Calculated properties

Calculations on CaCuScS3 (space group P2_1/m, #11) with r2SCAN meta-GGA yield a stiffness coefficient c11 of 94.0 GPa, a stiffness coefficient c12 of 36.2 GPa, a stiffness coefficient c13 of 55.9 GPa, a stiffness coefficient c22 of 156 GPa, a stiffness coefficient c23 of 38.4 GPa and a stiffness coefficient c33 of 111 GPa.
Calculations on TiPd9Bi2 (space group P4/mmm, #123) with r2SCAN meta-GGA yield a stiffness coefficient c11 of 202 GPa, a stiffness coefficient c12 of 133 GPa, a stiffness coefficient c13 of 127 GPa, a stiffness coefficient c33 of 188 GPa, a stiffness coefficient c44 of 40.8 GPa and a stiffness coefficient c66 of 60.9 GPa.
Calculations on BaZnS2 (space group Pnma, #62) with r2SCAN+rVV10 yield a stiffness coefficient c44 of 27.5 GPa, a stiffness coefficient c55 of 21.6 GPa and a stiffness coefficient c66 of 25.4 GPa.
Calculations on Heusler ErAg2In with r2SCAN meta-GGA yield a stiffness coefficient c11 of 105 GPa, a stiffness coefficient c12 of 82.2 GPa and a stiffness coefficient c44 of 50.6 GPa.
Calculations on MnBC5O5Cl2 (space group Fdd2, #43) with r2SCAN+U+rVV10 yield a stiffness coefficient c11 of 21.0 GPa, a stiffness coefficient c12 of 4.5 GPa, a stiffness coefficient c13 of 4.3 GPa, a stiffness coefficient c22 of 25.1 GPa, a stiffness coefficient c23 of 3.0 GPa and a stiffness coefficient c33 of 28.5 GPa.
Calculations on Pb(SCN)Cl (space group Pnma, #62) with r2SCAN meta-GGA yield a stiffness coefficient c11 of 72.7 GPa, a stiffness coefficient c12 of 25.9 GPa, a stiffness coefficient c13 of 20.2 GPa, a stiffness coefficient c22 of 47.4 GPa, a stiffness coefficient c23 of 22.4 GPa and a stiffness coefficient c33 of 36.4 GPa.
With r2SCAN meta-GGA, we obtain for AgMg2WO6 (space group P1, #1) a stiffness coefficient c44 of 41.3 GPa, a stiffness coefficient c55 of 56.1 GPa, a stiffness coefficient c66 of 63.3 GPa, a stiffness coefficient c14 of -2.2 GPa, a stiffness coefficient c15 of -11.7 GPa and a stiffness coefficient c16 of 11.1 GPa.
Calculations on MgNb2Se4 (space group C2/m, #12) with r2SCAN meta-GGA yield a stiffness coefficient c46 of -4.1 GPa.
Calculations on lanthanum dicyanamide (space group Cmcm, #63) with r2SCAN meta-GGA yield a stiffness coefficient c11 of 128 GPa, a stiffness coefficient c12 of 29.8 GPa, a stiffness coefficient c13 of 33.0 GPa, a stiffness coefficient c22 of 37.9 GPa, a stiffness coefficient c23 of 8.4 GPa and a stiffness coefficient c33 of 33.1 GPa.
With r2SCAN meta-GGA, we obtain for Nb6IrSn (space group Pm-3) a stiffness coefficient c11 of 353 GPa, a stiffness coefficient c12 of 120 GPa and a stiffness coefficient c44 of 69.2 GPa.
With r2SCAN+rVV10, we obtain for HgC12N6H8Cl2 (space group P-1) a stiffness coefficient c45 of -1.7 GPa, a stiffness coefficient c46 of 1.3 GPa and a stiffness coefficient c56 of -1.4 GPa.
With r2SCAN meta-GGA, we obtain for MgSc3S4 (space group I4/mmm) a stiffness coefficient c11 of 225 GPa, a stiffness coefficient c12 of 40.4 GPa, a stiffness coefficient c13 of 32.2 GPa, a stiffness coefficient c33 of 233 GPa, a stiffness coefficient c44 of 44.4 GPa and a stiffness coefficient c66 of 44.3 GPa.